monoclinic VTaF [#8], (001)-plane biaxial strain: +3% by PBEsol -> mean atomic volume 13.9 Å3/atom
Ruddlesden-Popper Sr2ZrO4 [I4/mmm], -2.4% uniaxial strain along [001], other dimensions held by LDA (remark: doubtful) -> harmonic mean of the directional hole effective masses 1.481 m₀